aqueous-phase deprotonation step [Cu(OH)(H2O)] → [Cu(OH)2]⁻ + H⁺ by ωB97M-V/C-PCM//B3LYP-D4 with no outer waters and a literature proton hydration energy (remark: the same calculation in ωB97M-V/SMD missed its lab check) → pKa at 25 °C 9.9
aqueous acid–base equilibrium [Zr(C3H2O4)(OH)2(H2O)3] ⇌ [Zr(C3H2O4)(OH)3(H2O)]⁻ + H⁺ + H2O, ligand, in any protonation state: malonate by PBE0-D3(BJ)/SMD//B3LYP-D4 with no outer waters and a literature proton hydration energy (remark: the same calculation in ωB97M-V/SMD missed its lab check; the method's mean absolute error on like measurements is 4.1 log units) → pKa at 25 °C 2.6
the aqueous equilibrium [TaF2(OH)3(H2O)] ⇌ [TaF2(OH)4]⁻ + H⁺ by PBE0-D3(BJ)/SMD//B3LYP-D4 with 12 explicit outer waters (remark: the same calculation in ωB97M-V/SMD missed its lab check; the method's mean absolute error on like measurements is 2.2 log units) → pKa at 25 °C 4.3
aqueous-phase deprotonation step [PbF2(H2O)] → [PbF2(OH)]⁻ + H⁺ by ωB97M-V/SMD//B3LYP-D4 with 12 explicit outer waters plus a DLPNO-CCSD(T) correction found without them (remark: the same calculation in ωB97M-V/SMD missed its lab check; the method's mean absolute error on like measurements is 1.9 log units) → pKa at 25 °C 8.4
aqueous dissociation ([Ce(C2H4NO2)(H2O)7]^2+ = [Ce(C2H4NO2)(OH)(H2O)5]^+ + H2O + H^+), ligand, in any protonation state: glycinate by ωB97M-V/SMD//B3LYP-D4 with 12 explicit outer waters (remark: this method missed its lab check; the method's mean absolute error on like measurements is 1.6 log units) → pKa at 25 °C 13.4, standard Gibbs energy of reaction at 25 °C 76.6 kJ/mol
acid dissociation equilibrium [Cr(C2H3N3)(H2O)5]³⁺ ⇌ [Cr(C2H3N3)(OH)(H2O)4]²⁺ + H⁺ in water, ligand, in any protonation state: 1,2,4-triazole by r²SCAN-D4/SMD//B3LYP-D4 with no outer waters and a literature proton hydration energy (remark: the same calculation in ωB97M-V/SMD missed its lab check; the method's mean absolute error on like measurements is 4.0 log units) → pKa at 25 °C -4.5
[Si(C2O4)(OH)3]⁻ + H2O = [Si(C2O4)(OH)4]²⁻ + H⁺ (aqueous), ligand, in any protonation state: oxalate by LC-ωPBE-D3(BJ)/SMD//B3LYP-D4 with no outer waters and a literature proton hydration energy (remark: the same calculation in ωB97M-V/SMD missed its lab check; the method's mean absolute error on like measurements is 4.1 log units) → pKa at 25 °C 15.5
aqueous deprotonation with ligand loss [Cd(HO2)(H2O)5]⁺ → [Cd(H2O2)(OH)2(H2O)2] + H2O + H⁺, ligand, in any protonation state: peroxide by PBE0-D3(BJ)/SMD//B3LYP-D4 with no outer waters and a literature proton hydration energy (remark: the same calculation in ωB97M-V/SMD missed its lab check; the method's mean absolute error on like measurements is 4.1 log units; a structure keeps a stray imaginary mode) → pKa at 25 °C 10.9
aqueous-phase deprotonation step [Au(OH)(H2O)] → [Au(OH)2]⁻ + H⁺ by ωB97M-V/SMD//B3LYP-D4 with no outer waters and a literature proton hydration energy (remark: this method missed its lab check; the method's mean absolute error on like measurements is 4.1 log units) → pKa at 25 °C 6.2, standard Gibbs energy of reaction at 25 °C 35.4 kJ/mol
aqueous acid–base equilibrium [Cd(OH)2(H2O)4] ⇌ [Cd(OH)3(H2O)2]⁻ + H⁺ + H2O by PBE0-D3(BJ)/SMD//B3LYP-D4 with 12 explicit outer waters (remark: the same calculation in ωB97M-V/SMD missed its lab check; the method's mean absolute error on like measurements is 2.2 log units) → pKa at 25 °C 11.2
acid dissociation equilibrium [Ir(NH3)(H2O)5]³⁺ ⇌ [Ir(NH3)(OH)(H2O)4]²⁺ + H⁺ in water by r²SCAN-D4/SMD//B3LYP-D4 with no outer waters and a literature proton hydration energy (remark: the same calculation in ωB97M-V/SMD missed its lab check; the method's mean absolute error on like measurements is 4.0 log units) → pKa at 25 °C -2.5
aqueous-phase deprotonation step [MoO2Cl2(H2O)2] → [MoO2Cl2(OH)(H2O)]⁻ + H⁺ by ωB97M-V/SMD//B3LYP-D4 with no outer waters and a literature proton hydration energy (remark: this method missed its lab check; the method's mean absolute error on like measurements is 4.1 log units) → pKa at 25 °C -1.6, standard Gibbs energy of reaction at 25 °C -8.9 kJ/mol
aqueous deprotonation with ligand loss [Zn(OH)(H2O)5]⁺ → [Zn(OH)2(H2O)3] + H2O + H⁺ by PBE0-D3(BJ)/SMD//B3LYP-D4 with 12 explicit outer waters (remark: the same calculation in ωB97M-V/SMD missed its lab check; the method's mean absolute error on like measurements is 2.2 log units) → pKa at 25 °C 7.0
aqueous-phase deprotonation step [RuO(OH)4] → [RuO3(OH)(H2O)]⁻ + H⁺ by r²SCAN-D4/SMD//B3LYP-D4 with 12 explicit outer waters (remark: the same calculation in ωB97M-V/SMD missed its lab check; the method's mean absolute error on like measurements is 2.6 log units; a structure keeps a stray imaginary mode) → pKa at 25 °C 1.6
[SiF3(OH)2]⁻ + H2O = [SiF3(OH)3]²⁻ + H⁺ (aqueous) by LC-ωPBE-D3(BJ)/SMD//B3LYP-D4 with no outer waters and a literature proton hydration energy (remark: the same calculation in ωB97M-V/SMD missed its lab check; the method's mean absolute error on like measurements is 4.1 log units) → pKa at 25 °C 22.9
acid dissociation equilibrium [Hf(OH)(H2O)7]³⁺ ⇌ [Hf(OH)2(H2O)6]²⁺ + H⁺ in water by ωB97M-V/C-PCM//B3LYP-D4 with no outer waters and a literature proton hydration energy (remark: the same calculation in ωB97M-V/SMD missed its lab check) → pKa at 25 °C -8.8
ionization equilibrium [Mg(H2PO4)(H2O)5]⁺ ⇌ H⁺ + [Mg(HPO4)(H2O)5] in aqueous media, ligand, in any protonation state: phosphate by r²SCAN-D4/SMD//B3LYP-D4 with 12 explicit outer waters (remark: the same calculation in ωB97M-V/SMD missed its lab check; the method's mean absolute error on like measurements is 2.6 log units) → pKa at 25 °C 2.1
acid–base equilibrium HCO3⁻ ⇌ H⁺ + CO3²⁻ in aqueous medium, ligand, in any protonation state: carbonate by DLPNO-CCSD(T)/CBS//B3LYP-D4 plus ωB97M-V/SMD solvation with no outer waters and a literature proton hydration energy (remark: the same calculation in ωB97M-V/SMD missed its lab check; the method's mean absolute error on like measurements is 3.2 log units) → pKa at 25 °C 20.7
aqueous acid–base equilibrium [Ga(C2H6O7P2)(OH)(H2O)3] ⇌ [Ga(C2H5O7P2)(OH)(H2O)2]⁻ + H⁺ + H2O, ligand, in any protonation state: 1-hydroxyethane-1,1-diphosphonate by ωB97M-V/SMD//B3LYP-D4 with no outer waters and a literature proton hydration energy (remark: this method missed its lab check; the method's mean absolute error on like measurements is 4.1 log units) → pKa at 25 °C 0.4, standard Gibbs energy of reaction at 25 °C 2.1 kJ/mol
acid–base equilibrium C2HO4⁻ ⇌ H⁺ + C2O4²⁻ in aqueous medium, ligand, in any protonation state: oxalate by PBE0-D3(BJ)/SMD//B3LYP-D4 with no outer waters and a literature proton hydration energy (remark: the same calculation in ωB97M-V/SMD missed its lab check; the method's mean absolute error on like measurements is 3.8 log units) → pKa at 25 °C 10.0
aqueous-phase deprotonation step [NbO(OH)3(H2O)2] → [NbO(OH)4(H2O)]⁻ + H⁺ by PBE0-D3(BJ)/SMD//B3LYP-D4 with 12 explicit outer waters (remark: the same calculation in ωB97M-V/SMD missed its lab check; the method's mean absolute error on like measurements is 2.2 log units) → pKa at 25 °C 5.0
acid–base equilibrium [Cd(C2H3N3)(H2O)5]²⁺ ⇌ H⁺ + [Cd(C2H2N3)(H2O)5]⁺ in aqueous medium, ligand, in any protonation state: 1,2,4-triazole by PBE0-D3(BJ)/SMD//B3LYP-D4 with no outer waters and a literature proton hydration energy (remark: the same calculation in ωB97M-V/SMD missed its lab check; the method's mean absolute error on like measurements is 4.1 log units) → pKa at 25 °C 8.0
acid dissociation equilibrium [Ru(NH3)5(H2O)]³⁺ ⇌ [Ru(NH3)5(OH)]²⁺ + H⁺ in water by PBE0-D3(BJ)/SMD//B3LYP-D4 with no outer waters and a literature proton hydration energy (remark: the same calculation in ωB97M-V/SMD missed its lab check; the method's mean absolute error on like measurements is 4.1 log units) → pKa at 25 °C 0.8
[AsO(OH)2]⁻ = [AsO2(OH)]²⁻ + H⁺ (aqueous) by PBE0-D3(BJ)/SMD//B3LYP-D4 with no outer waters and a literature proton hydration energy (remark: the same calculation in ωB97M-V/SMD missed its lab check; the method's mean absolute error on like measurements is 4.1 log units) → pKa at 25 °C 24.5
aqueous equilibrium [Ce(H2O)9]⁴⁺ ⇌ [Ce(OH)(H2O)7]³⁺ + H2O + H⁺ by r²SCAN-D4/SMD//B3LYP-D4 with 12 explicit outer waters (remark: the same calculation in ωB97M-V/SMD missed its lab check; the method's mean absolute error on like measurements is 2.6 log units) → pKa at 25 °C -1.2
aqueous deprotonation with ligand loss [Zn(HO2)(H2O)5]⁺ → [Zn(HO2)(OH)(H2O)3] + H2O + H⁺, ligand, in any protonation state: peroxide by PBE0-D3(BJ)/SMD//B3LYP-D4 with 12 explicit outer waters (remark: the same calculation in ωB97M-V/SMD missed its lab check; the method's mean absolute error on like measurements is 2.2 log units) → pKa at 25 °C 7.1
acid–base equilibrium [In(OH)(H2O)5]²⁺ ⇌ H⁺ + [In(OH)2(H2O)4]⁺ in aqueous medium by PBE0-D3(BJ)/SMD//B3LYP-D4 with no outer waters and a literature proton hydration energy (remark: the same calculation in ωB97M-V/SMD missed its lab check; the method's mean absolute error on like measurements is 4.1 log units) → pKa at 25 °C 3.1
aqueous-phase deprotonation step [TaO(C2H4NO2)(OH)2(H2O)] → [TaO(C2H4NO2)(OH)3]⁻ + H⁺, ligand, in any protonation state: glycinate by LC-ωPBE-D3(BJ)/SMD//B3LYP-D4 with no outer waters and a literature proton hydration energy (remark: the same calculation in ωB97M-V/SMD missed its lab check; the method's mean absolute error on like measurements is 4.1 log units) → pKa at 25 °C 6.8
the aqueous equilibrium [NbO(O2)2(H2O)2]⁻ ⇌ [NbO(O2)2(OH)]²⁻ + H2O + H⁺, ligand, in any protonation state: peroxide by PBE0-D3(BJ)/SMD//B3LYP-D4 with 12 explicit outer waters (remark: the same calculation in ωB97M-V/SMD missed its lab check; the method's mean absolute error on like measurements is 2.2 log units) → pKa at 25 °C 3.2
aqueous-phase deprotonation step [Fe(C2H6O7P2)(OH)(H2O)3] → [Fe(C2H5O7P2)(OH)(H2O)3]⁻ + H⁺, ligand, in any protonation state: 1-hydroxyethane-1,1-diphosphonate by ωB97M-V/C-PCM//B3LYP-D4 with no outer waters and a literature proton hydration energy (remark: the same calculation in ωB97M-V/SMD missed its lab check) → pKa at 25 °C 3.0
aqueous equilibrium [LaF4(H2O)3]⁻ ⇌ [LaF4(OH)]²⁻ + 2 H2O + H⁺ by PBE0-D3(BJ)/SMD//B3LYP-D4 with no outer waters and a literature proton hydration energy (remark: the same calculation in ωB97M-V/SMD missed its lab check; the method's mean absolute error on like measurements is 4.1 log units) → pKa at 25 °C 16.1
the aqueous equilibrium [Sr(NH3)(H2O)8]²⁺ ⇌ [Sr(NH3)(OH)(H2O)5]⁺ + 2 H2O + H⁺ by PBE0-D3(BJ)/SMD//B3LYP-D4 with no outer waters and a literature proton hydration energy (remark: the same calculation in ωB97M-V/SMD missed its lab check; the method's mean absolute error on like measurements is 4.1 log units) → pKa at 25 °C 15.5